Computed values

- clean surface of InGaZnO4 in the amorphous phase, N atom (bonded to 2 C and Hf, and to Ga of the surface) of intact adsorbed HfCp(NMe2)3, adsorbed at an areal density of 0.86/nm²: r2SCAN+rVV10 (remark: one small patch, and a learned potential made the glass) shortest bond length N-C 1.47 Å, longest bond length N-C 1.48 Å, bond length N-Hf 2.35 Å, bond length N-Ga (to the surface) 1.99 Å, height above the adsorbate-free surface's top heavy atom -0.1 Å
- gas-phase dissociation BCl2(OPh) → BCl2 + OPh: ωB97M-V//ωB97X-D3(BJ) (remark: not checked against measurements) bond dissociation energy at 0 K 5.00 eV
- Si(100)-(2×1), with one H on each dimer atom, reaction Si-H* + Hf(NMe2)4 → Si-NMe2* + HfH(NMe2)3 (Hf(NMe2)4 = tetrakis(dimethylamido)hafnium) at a full inhibitor layer of butylphosphonic acid (bound by BuPO3H2 + H* → PC4H10O3* + H2; 5.1 per nm²), 1.18 nm² cell: HSE06-D3(BJ)//r2SCAN+rVV10 (remark: not checked against measurements; a surface atom is drawn up, over an unknown barrier; from a constrained structure, not a true saddle; other bonds change too) transition-state energy (relative to the separated reactants) 5.62 eV, activation barrier (from the adsorbed state) 6.29 eV
- Ir (No. 225), freestanding 1-nm-diameter nanowire oriented along the [100] direction, 21 atoms per unit cell, T = 300 K, transport along the wire axis: RPBE on rescaled r2SCAN geometries (remark: not checked against measurements) ballistic conductance 8.52 G₀, ballistic conductance per cross-sectional area 0.832 ×10¹⁵ S/m², ratio to the bulk's ballistic conductance per area 0.414, ratio to the bulk's conductivity (at the same constant relaxation time) 0.187
- the Σ13 (510)[001] symmetric tilt grain boundary in bcc Mo: r2SCAN + Landauer transport (remark: this method missed its lab check) specific resistance 0.587 fΩ m², mean electron reflection probability 42.0 %, Landauer conductance per area 0.7161 ×10¹⁵ S/m²
- Cu2O(100) with a bridging OH density of 5.6 nm⁻², as a model of the native oxide on Cu, reaction MoCl5 → MoCl4* + Cl*, slab cell with a surface area of 1.43 nm²: HSE06-D3(BJ)//r2SCAN+rVV10 (remark: r2SCAN+rVV10 missed its lab check on barriers; a lower path may exist; a spin crossing wasn't calculated; an electron probably moves on adsorption; includes a rearrangement of the surface; its electronic state is in doubt) activation barrier (from the adsorbed state) 0.49 eV
- antipolar orthorhombic (Pbca) HfO2 with Lu on 3.12% of the cation sites and Ta on 3.12% of the cation sites, stress-free, one quasi-random Hf30LuTaO64 cell: HSE06 on r2SCAN+rVV10 geometries (remark: not checked against measurements) calculated band gap (counting any defect levels) 5.44 eV
- AlMe3 adsorbed on hydroxylated monoclinic HfO2(-111), with 2.3 terminal OH and 2.3 bridging OH per nm², intact molecule, surface coverage 0.76 nm^-2: RPA@PBEsol//r2SCAN+rVV10 (remark: not checked against measurements; counts from the monomer, though the vapour can be largely dimers) adsorption energy (negative if bound) -1.83 eV
- pre-reactive complex for the silylation reaction TaBr5 + Si2H6 → Ta(SiH3)Br4 + SiH3Br in the gas phase, singlet state: ωB97M-V//ωB97X-D3(BJ) (remark: not checked against measurements) enthalpy at 298 K relative to the separated reactants -20.5 kJ/mol
- amorphous SiO2 with 4.1×10¹⁴ OH/cm², reaction O-[C3H9Si]* + MoF6 → O-MoF5* + [C3H9Si]F at a full inhibitor layer of (dimethylamino)trimethylsilane (bound by SiMe3(NMe2) + H* → SiC3H9* + C2H7N; 2.8 per nm²), less one molecule per cell,, slab cell with a surface area of 1.45 nm²: optB88-vdW//r2SCAN+rVV10 (remark: not checked against measurements; one patch of a glass that a learned potential made; the slab has a lower form) reaction energy (from the separated reactants to the adsorbed products) -0.54 eV
- CH3OH* → CH2OH* + H* on ethylbenzene-precovered Ru(10-15) (1.8 molecules/nm²), 1.69 nm² cell, PhEt: ethylbenzene: rev-vdW-DF2 (remark: this method missed its lab check on clean surfaces' barriers) activation barrier from the adsorbed reactant 0.49 eV, reverse activation barrier from the separately adsorbed products 0.82 eV
- gaseous TaS, name: tantalum monosulfide: binary-encounter-Bethe (BEB) theory on Hartree-Fock orbitals with an ωB97M-V threshold (remark: not checked against measurements; Hartree-Fock's electronic state may differ from DFT's; a ground state's spin is unsure) total electron-impact ionization cross section at 50 eV 9.61 Å², total electron-impact ionization cross section at 70 eV 9.43 Å², total electron-impact ionization cross section at 100 eV 8.67 Å², total electron-impact ionization cross section at 200 eV 6.42 Å², total electron-impact ionization cross section at 500 eV 3.60 Å², total electron-impact ionization cross section at 1000 eV 2.14 Å²
- bare beta-Si3N4(0001), etch step *NH2 + *NH → *N + NH3(g) (NH3 forming from NH2 and a neighbouring NH; once the site has reacted with 3 HF), A = 1.50 nm² per surface cell: transition-state theory on rev-vdW-DF2//r2SCAN+rVV10 (remark: not checked against measurements; the initial surface may have a lower form; the products lie above the transition state; the surface is metastable, as it has a lower form) log10 of the rate constant of crossing the barrier in s⁻¹ (25 °C) -0.7, log10 of the rate constant of crossing the barrier in s⁻¹ (250 °C) 5.3, log10 of the rate constant of crossing the barrier in s⁻¹ (600 °C) 8.6
- amorphous Ga2O3, Ga atom (neighbours O at 1.87, 1.87, 1.88 and 1.91 Å; nearest metal Ga at 2.91 Å; 5.19 Å from the defect) at interstitial H (charge 0; as a hydroxyl; nearest metals Ga at 2.2 Å, Ga at 2.6 Å, Ga at 2.7 Å, Ga at 2.7 Å and Ga at 2.7 Å): DFT-r2SCAN (remark: a learned potential made the glass; this form is never the stable one in HSE06) net s spin on the atom (in its PAW sphere) 0.002 electrons, net p spin on the atom (in its PAW sphere) 0.001 electrons, net d spin on the atom (in its PAW sphere) 0.001 electrons
- gas-phase dissociative electron attachment e⁻ + Pd(allyl)F → Pd(allyl)⁻ (rearranged) + F: CCSD(T)//ωB97X-D3(BJ) (remark: not checked against measurements) thermochemical threshold energy at 0 K 3.54 eV
- ZrO2:La (12.5 cat%) in the monoclinic P21/c phase with compensating V_O on 3.12% of sites, on a (001) polar-phase template at -2% epitaxial strain, in its own energetically favored orientation, one Zr28La4O62 quasirandom configuration: r2SCAN+rVV10 volume per cation site 35.31 Å³, mean in-plane stress (positive if tensile) -8.9 GPa
- an isolated pair of neutral Sc and Lu atoms, lowest electronic state found, relative to the separate atoms: scalar-relativistic r2SCAN (remark: not checked against measurements) interaction energy (1.3 Å apart) 34.94 eV, interaction energy (1.4 Å apart) 22.61 eV, interaction energy (1.5 Å apart) 14.55 eV, interaction energy (1.6 Å apart) 9.314 eV, interaction energy (1.8 Å apart) 3.424 eV, interaction energy (2 Å apart) 0.911 eV
- amorphous AlF3 (a-AlF3), reaction Al(PMe3)* + PMe3(g) → Al(PMe3)2* at a top Al atom (originally bonded to 5 F), A = 1.39 nm² per surface cell: r2SCAN+rVV10 (remark: not checked against measurements; a state may be metastable; one site of one small amorphous model) reaction energy of the ligand's uptake -1.16 eV
- 2×1-reconstructed Ge(001), otherwise H-terminated, reaction Ge2H6(g) → GeH3* + GeH3* (dissociative adsorption; GeH3 goes to the Ge atom and GeH3 to the Si atom) at the two atoms of one dimer (bare Ge and bare Si), lateral cell area of 2.56 nm²: HSE06-D3(BJ)//r2SCAN+rVV10 (remark: r2SCAN+rVV10 missed its lab check on barriers; other bonds change too; the product isn't quite the equation's) reverse barrier 1.27 eV
- interstitial H in a stack of monoclinic ZrO2(010) between TiN(001) electrodes with 5.5 more O per nm², 3.3 Å inside the electrode from interface 1, 9.2×10¹³ per cm²: LAK (remark: one site in one model; only metastable here; not checked against measurements) formation energy at the electrode's Fermi level (against H2 molecules) 2.30 eV
- CH2CHC adsorbed on Si-terminated ZrSi2(021) (axes c < a < b): rev-vdW-DF2 net Bader charge on the adsorbate -1.82 e, work function change on adsorption (one adsorbate per 0.92 nm²) -0.38 eV, highest harmonic wavenumber of the adsorbate 3004 cm-1
- clean W(110), Mo(CO)6 adsorbed on a full inhibitor layer of benzotriazole (bound by benzotriazole → C6H5N3*; 2.0 per nm²), less one molecule per cell,, slab cell with a surface area of 1.48 nm²: transition-state theory on r2SCAN+rVV10 (remark: not checked against measurements; with estimated vibrations) log10 of the rate constant of molecular desorption in s⁻¹ (150 °C) 12.5